{"formula": "cubic Y2O3", "sg": "Ia-3", "case": "Co on Y's site, charge -2, spin 1, on the Y site with 6 O at a mean 2.28 Å, about C1 symmetry, nucleus: Y with 6 O at 2.23 to 2.34 Å, 3.28 Å from the atom with the most spin", "xc": "PBEsol on HSE06 geometries", "remark": "hardly checked against measurements for such a metal; the isotropic part lacks core polarization", "isotropic ⁸⁹Y hyperfine coupling a [MHz]": 3.94, "axial ⁸⁹Y hyperfine coupling b (A∥ = a + 2b) [MHz]": 0.15}